Computed values

rhombohedral ZnAsP (R3m, no. 160); DFT-PBEsol; mass per unit volume: 5.533 g cm⁻³; avg. NN distance rNN: 2.501 angstrom; a: 3.437 angstrom; c lattice constant: 15.07 angstrom; average of the 12 shortest interatomic distances from the Zn site: 3.049 angstrom
cubic Mn7Si (Fm-3m, no. 225); DFT-r2SCAN; mass per unit volume: 6.036 g cm⁻³; avg. NN distance rNN: 2.717 angstrom; a: 7.686 angstrom; average of the 12 shortest interatomic distances from the Si site: 2.717 angstrom